First-principles data

DFT-HSE06 predicts that a neutral Se vacancy defect (Vac_Se) in a sheet of Sb1 Se2 (48-atom supercell) has a calculated gap between filled and empty levels of 0.000 eV.